Computed values

1. Heusler MnFe₂Al (110) surface, d_slab = 4.0 Å: PBEsol (remark: not the ground state) DOS within ~0.2 eV of EF 1.362 states/eV per atom, spin polarisation in the vicinity of the Fermi level 10.01 %, highest spin magnetic moment among all atomic sites 1.569 Bohr magnetons
2. Ge1 Ni1 P3 (010) surface (Cc, No. 9), d_slab = 5.3 Å: r²SCAN+rVV10 DOS within ~0.2 eV of EF 0.533 states/eV per atom
3. tantalum niobium molybdenum phosphide (TaNbMoP₃) (Cm, No. 8), (010) slab, d_slab = 9.8 Å: PBEsol DOS within ~0.2 eV of EF 0.610 states/eV per atom
4. SrAu₂Cu intermetallic (R3̄m, No. 166), (112̄0) slab, d_slab = 11.1 Å: HISS DOS within ~0.2 eV of EF 0.243 states/eV per atom
5. vanadium nickel silicide (VNiSi) (Pnma, No. 62), (100) slab, d_slab = 11.8 Å: r2SCAN (remark: doubtful: the cells may be in different spin or electronic states, so their differences needn't come from the stated change) DOS within ~0.2 eV of EF 0.962 states/eV per atom
6. Zr₂PdAl₃ intermetallic (P6₃/mmc, No. 194), (101̄0) slab, d_slab = 13.9 Å: HSEsol+SOC DOS within ~0.2 eV of EF 0.648 states/eV per atom
7. calcium scandium copper germanide (CaScCu₂Ge₂) (P3̄m1, No. 164): PBEsol DOS within ~0.2 eV of EF 0.396 states/eV per atom
8. HfPdAu₂ intermetallic (Pmmn, No. 59): PBEsol DOS within ~0.2 eV of EF 0.423 states/eV per atom, shear modulus (VRH average) 54.76 GPa, E_Hill 149.4 GPa, Voigt-Reuss-Hill Poisson ratio ν_VRH 0.365, vL (polycrystal) 3.919 km s⁻¹, polycrystalline shear wave velocity 1.809 km s⁻¹
9. Sr₄Zn intermetallic (I4/m, No. 87), (101) slab, d_slab = 14.9 Å: r2SCAN DOS within ~0.2 eV of EF 1.181 states/eV per atom
10. magnesium copper nickel germanide (Mg₂CuNiGe₂), slab cut parallel to the (010) plane, film thickness ca. 12 Å, Miller indices {001} in the underlying tetragonal lattice, Cd substitution at the outermost Mg positions: r2SCAN DOS within ~0.2 eV of EF 0.511 states/eV per atom
11. lanthanum platinum rhodium germanide (LaPtRhGe₂) (P4/nmm, No. 129): PBEsol DOS within ~0.2 eV of EF 0.460 states/eV per atom, shear modulus (VRH average) 55.26 GPa, E_Hill 147.0 GPa, C11 214.8 GPa, C12 96.16 GPa, C13 122.1 GPa
12. Ti5AuIn4 (P4/mmm), (101) surface, 11.7 Å film: LDA DOS within ~0.2 eV of EF 1.050 states/eV per atom